Computed values

DFT-r2SCAN predicts that a Ga atom (bonded to 4 O; 3.26 Å from the defect) at interstitial H (charge -1; as H on metal; nearest metals Zn at 1.7 Å, In at 2.1 Å, Zn at 2.9 Å, In at 2.9 Å and Ga at 3.3 Å) in InGaZnO4 (amorphous, low density, 4.75 g/cm³) (remark: such values missed their lab check; a learned potential made the glass; usually not the lowest form at this charge) has a quadrupole interaction constant C_Q of the ⁷¹Ga nucleus of -8.0 MHz and a ηQ of 0.64.